First-principles data

compound; symmetry; method; heat of formation [eV per atom]
CSe2; Pa-3; r²SCAN+rVV10; 1.6